{"compound": "aluminum- and phosphorus-doped TiO2 anatase (1 Al and 1 P in place of titanium in 8 formula units)", "system": "energetically preferred among sampled configurations, mechanically free, P1 structure, axes a ≤ b of the anatase parent cell", "method": "LDA", "remark": "not checked against measurements", "lattice constant a [Å]": 3.619, "lattice constant b [Å]": 3.806, "lattice constant c [Å]": 9.541, "volume per formula unit [Å³]": 32.85, "largest deviation of a cell angle from 90° [degrees]": 1.1}
{"compound": "Al0.67Sc0.33N in the flat-layer P6_3/mmc-type hexagonal structure (planarity imposed), 50% of cation sites occupied by Ga", "system": "zero pressure, one Ga24Sc16Al8N48 SQS", "method": "LDA", "lattice constant a [Å]": 3.420, "lattice constant c [Å]": 4.423}